Calculated properties

* Y₈NiPd₂ (C2/m): r²SCAN B_0 56 GPa
* Ag₉Ge₂O₈(NO₃) (P1): r²SCAN B_0 72 GPa
* europium(II) iodide (Pnma): r²SCAN+rVV10 B_0 20 GPa
* Sc₄Hf₃NbN₈ (R3̄m): r²SCAN B_0 249 GPa
* Zr₄Ir₇Si₆ (Im3̄m): r²SCAN B_0 226 GPa
* HfPtGa (P6̄2c): r²SCAN B_0 179 GPa
* NbGaAl₂ (I4̄m2): r²SCAN B_0 137 GPa
* W3MoTe2Se4S2 (P3m1): r²SCAN+rVV10 B_0 52 GPa
* ZrFePt₆ (P4/mmm): r²SCAN B_0 244 GPa
* Co₃Ge₂ (R3̄m): r²SCAN B_0 153 GPa
* Y₂Cu₂GeSi (P6̄m2): r²SCAN B_0 99 GPa
* Ca₄Ni₄Ge₃ (Cmcm): r²SCAN B_0 74 GPa
* NdPdSb (P6₃/mmc): r²SCAN B_0 90 GPa
* Mg2CuN (Cmcm): r²SCAN B_0 79 GPa
* Cs₂Na₂IrO₄ (C2/m): r²SCAN B_0 48 GPa
* BaMg₆In₂ (P4/mmm): r²SCAN B_0 37 GPa
* LiGaGe (P6₃mc): r²SCAN B_0 61 GPa
* Ag₂In₂SiS₆ (Cc): r²SCAN B_0 38 GPa
* Sc6PtSb2 (P-62m): r²SCAN B_0 82 GPa
* sodium aurate (Cmcm): r²SCAN B_0 50 GPa
* Ba2GaGeN (P21/m): r²SCAN+rVV10 B_0 46 GPa
* Y₂AgGe₂ (P4/mbm): r²SCAN B_0 84 GPa
* TiIr (P4/mmm): r²SCAN B_0 246 GPa
* Mg₃Ir₂Si (Fd3̄m): r²SCAN B_0 131 GPa
* HgC₄N₂H₄Br₂ (C2/m): r²SCAN+rVV10 B_0 19 GPa
* Ca₃Rh₂Ga₃ (Pnma): r²SCAN B_0 66 GPa
* Ba₆O₅F (C2/m): r²SCAN B_0 71 GPa
* calcium orthoborate (Pnnm): r²SCAN B_0 102 GPa
* Li₃BP₂O₈ (P1̄): r²SCAN B_0 71 GPa
* TiAuGa (P6₃/mmc): r²SCAN B_0 133 GPa
* LiTbO₂ (Pnma): r²SCAN B_0 127 GPa
* Ca2Au3Ga4Sn (P-4m2): r²SCAN B_0 78 GPa